Computed values

| compound | system | method | remark | result |
|---|---|---|---|---|
| missing O atom near the interface of a SiO₂ film on Si(111) | a-SiO₂ side, 2.4 Å from interface 1, site with 2 Si nearest neighbors | r2SCAN | one site in one model; one charge is only metastable; its rebonding leaves an atom further out short of a bond; the same calculation in HSE06 missed its lab check | thermodynamic charge-state transition energy (+2/0) from the top of the silicon valence band -0.57 eV |
| interstitial B near the interface of Si4O5N2 on Si(001) | 0.5 Å into the amorphous Si4O5N2 from interface 2, bonded to 1 O + 2 Si at charge +1, bonded to 1 N + 1 O + 1 Si at charge -1 | r2SCAN | one site in one model; a metastable level in HSE06; includes a wider rearrangement of the stack; the same calculation in HSE06 missed its lab check | thermodynamic charge-state transition energy (0/-1) from the top of the silicon valence band 0.72 eV |
| an O vacancy near the interface of HfO2/SiO2 on Si(001) | 0.4 Å into the amorphous SiO2 from interface 3, the second interface of SiO2 with HfO2, at a site bonded to 2 Hf + 1 Si | HISS | one site in one model; one charge is only metastable; the same calculation in HSE06 missed its lab check | thermodynamic charge-state transition energy (+1/0) from the top of the silicon valence band -1.26 eV |